Simulation summary

Nb-Mn-Ni compound Nb2Mn3Ni (R-3m, No. 166)
functional: r²SCAN
mean Bader charge on niobium atoms: 0.70 e
mean Bader charge on manganese atoms: -0.15 e
mean Bader charge on nickel atoms: -0.94 e

NbVMoFe (F-43m)
functional: r²SCAN
mean Bader charge on niobium atoms: 0.62 e
mean Bader charge on vanadium atoms: 0.74 e
mean Bader charge on molybdenum atoms: -0.77 e
mean Bader charge on iron atoms: -0.60 e

Sc-Ru-Rh compound Sc4Ru3Rh (I4/mmm, No. 139)
functional: r²SCAN
mean Bader charge on scandium atoms: 1.50 e
mean Bader charge on ruthenium atoms: -1.49 e
mean Bader charge on rhodium atoms: -1.52 e

As1 Ge1 Ni1 O6 (P-31c, No. 163)
functional: r2SCAN+U
mean Bader charge on nickel atoms: 1.49 e
mean Bader charge on germanium atoms: 2.55 e
mean Bader charge on arsenic atoms: 2.89 e
mean Bader charge on oxygen atoms: -1.15 e

YTiB4 (P6/mmm)
functional: r²SCAN
mean Bader charge on yttrium atoms: 1.45 e
mean Bader charge on titanium atoms: 1.61 e
mean Bader charge on boron atoms: -0.77 e

RhTi6N4 (Cmcm)
functional: r²SCAN
mean Bader charge on rhodium atoms: -2.06 e
mean Bader charge on titanium atoms: 1.58 e
mean Bader charge on nitrogen atoms: -1.85 e

K3Mn2O8 (potassium manganese oxide) (C2/m, No. 12)
functional: r2SCAN+U
mean Bader charge on potassium atoms: 0.89 e
mean Bader charge on manganese atoms: 2.04 e
mean Bader charge on oxygen atoms: -0.84 e

BaMgNiF6 (barium magnesium nickel fluoride) (P-31c, No. 163)
functional: r2SCAN+U
mean Bader charge on barium atoms: 1.77 e
mean Bader charge on magnesium atoms: 1.79 e
mean Bader charge on nickel atoms: 1.48 e
mean Bader charge on fluorine atoms: -0.84 e

SrZnO2 (strontium zinc oxide) (Pnma, No. 62)
functional: r²SCAN
mean Bader charge on strontium atoms: 1.58 e
mean Bader charge on zinc atoms: 1.21 e
mean Bader charge on oxygen atoms: -1.39 e

Fe-Ir-Al compound Fe5IrAl6 (Cmmm, No. 65)
functional: r²SCAN
mean Bader charge on iron atoms: -1.31 e
mean Bader charge on iridium atoms: -3.60 e
mean Bader charge on aluminum atoms: 1.69 e

Ba-In compound Ba8In3 (P-1, No. 2)
functional: r²SCAN
mean Bader charge on barium atoms: 0.88 e
mean Bader charge on indium atoms: -2.34 e

SrRh3Si2 (strontium rhodium silicide) (P6/mmm, No. 191)
functional: r²SCAN
mean Bader charge on strontium atoms: 1.40 e
mean Bader charge on rhodium atoms: -0.86 e
mean Bader charge on silicon atoms: 0.60 e

Cr2N (Pbcn)
functional: r²SCAN
mean Bader charge on chromium atoms: 0.83 e
mean Bader charge on nitrogen atoms: -1.65 e

Hf-Ir-Au compound Hf2Ir2Au (P4/mbm, No. 127)
functional: r²SCAN
mean Bader charge on hafnium atoms: 1.82 e
mean Bader charge on iridium atoms: -1.54 e
mean Bader charge on gold atoms: -0.57 e

Ca2Ni3Ge2 (calcium nickel germanide) (Pmma, No. 51)
functional: r²SCAN
mean Bader charge on calcium atoms: 1.36 e
mean Bader charge on nickel atoms: -0.40 e
mean Bader charge on germanium atoms: -0.76 e

Hf6CuZn5 (Immm)
functional: r²SCAN
mean Bader charge on hafnium atoms: 1.11 e
mean Bader charge on copper atoms: -1.17 e
mean Bader charge on zinc atoms: -1.09 e

Sr-Pd compound Sr2Pd7 (R-3m, No. 166)
functional: r²SCAN
mean Bader charge on strontium atoms: 1.39 e
mean Bader charge on palladium atoms: -0.40 e

Y-Mg-Al compound Y3MgAl2 (P4/mmm, No. 123)
functional: r²SCAN
mean Bader charge on yttrium atoms: 1.27 e
mean Bader charge on magnesium atoms: -0.50 e
mean Bader charge on aluminum atoms: -1.65 e

Y-Cu-Sn compound Y3CuSn2 (Pnma, No. 62)
functional: r²SCAN
mean Bader charge on yttrium atoms: 1.56 e
mean Bader charge on copper atoms: -1.08 e
mean Bader charge on tin atoms: -1.80 e

Hf3Au4Ge2 (hafnium gold germanide) (P-62m, No. 189)
functional: r²SCAN
mean Bader charge on hafnium atoms: 1.75 e
mean Bader charge on gold atoms: -0.91 e
mean Bader charge on germanium atoms: -0.81 e

Pt2AuB (platinum gold boride) (R-3m, No. 166)
functional: r²SCAN
mean Bader charge on platinum atoms: -0.17 e
mean Bader charge on gold atoms: -0.10 e
mean Bader charge on boron atoms: 0.44 e

VNiSi (Pnma)
functional: r²SCAN
mean Bader charge on vanadium atoms: 1.07 e
mean Bader charge on nickel atoms: -0.72 e
mean Bader charge on silicon atoms: -0.35 e

I2 Te2 Th1 (C2/m, No. 12)
functional: r2SCAN+rVV10
mean Bader charge on thorium atoms: 2.07 e
mean Bader charge on tellurium atoms: -0.45 e
mean Bader charge on iodine atoms: -0.59 e

Al1 Ga2 Ge2 Ru1 Sc3 (Amm2, No. 38)
functional: r²SCAN
mean Bader charge on scandium atoms: 1.54 e
mean Bader charge on ruthenium atoms: -2.24 e
mean Bader charge on gallium atoms: -0.14 e
mean Bader charge on aluminum atoms: 1.53 e
mean Bader charge on germanium atoms: -1.82 e